First-principles data

formula & space group & case & functional & result \\
\hline
Ba₃NaO₆Sb & R3̄c & neutral antimony monovacancy (V_Sb), 44-atom supercell & r2SCAN & M_tot per cell 5 μB; largest on-site spin moment 0.769 μB \\
TiNbSn4 & I4/mcm & neutral Ti vacancy, 24-atom cell & v2-sregTM & density of states N(E) averaged over approximately EF ± 0.4 eV 0.546 states/eV per atom \\
GeS₂Sc₃ & P3̄m1 & (112̄0) face, t_film = 5.6 Å & MACE-MPA-0 (machine-learned potential) & E_surf 1.11 J m-2 \\
monoclinic CoO₆Pb₂Te & C2/m & neutral oxygen monovacancy (V_O) (site 1 of 2), 30-atom supercell & PBEsol+DMFT & largest persistent d-electron local moment in the paramagnet 2.910 μB; max. d-shell μ_inst 2.935 μB \\